DFT results

| Formula | Symmetry | Case | Functional | Calculated band gap [eV] |
|---|---|---|---|---|
| Mn<sub>2</sub>F<sub>5</sub> | C2/c | - | r²SCAN | 0.51 |
| KRuO3 | R-3m | - | HSE06 | 2.34 |
| monoclinic Na₃InThO₅ | Cm, #8 | - | HSE06 | 3.99 |
| La<sub>2</sub>CsBr<sub>4</sub>Cl | P4/mbm | - | HSE06+D3 | 0.68 |
| RbLuO2 | R-3m | - | HSE06 | 5.03 |
| Cu2SiSe3 | Cc | - | HSE06 | 1.51 |
| NiK<sub>2</sub>F<sub>5</sub> | P4/mmm | - | r²SCAN | 1.15 |
| VO | Pmmn | - | HSE06 | 3.23 |
| TaPbO<sub>4</sub> | C2/c | - | r2SCAN+rVV10 | 2.37 |
| KB<sub>2</sub>F<sub>7</sub> | Pca2<sub>1</sub> | start: r²SCAN | GW (G0W0 from r2SCAN) | 14.08 |
| BeRuTi<sub>2</sub>P<sub>2</sub> | P-4m2 | - | r2SCAN+rVV10 | 0.00 |
| Cu<sub>2</sub>Li<sub>2</sub>GeO<sub>5</sub> | C2 | - | r²SCAN | 0.58 |